| formula | symmetry | method | remark | mean diffusion coefficient of the melt's atoms at the calculated melting point, by ab initio dynamics [10⁻⁵ cm²/s] |
|---|---|---|---|---|
| Hf3CuSi3 | C2/m | ab initio molecular dynamics (r²SCAN, at a learned potential's melting point) | with its light atoms made heavier | 2.0 |
| orthorhombic La₂InSi₂ | Pbam, orthorhombic | ab initio molecular dynamics (r²SCAN, at a learned potential's melting point) | with its light atoms made heavier | 1.7 |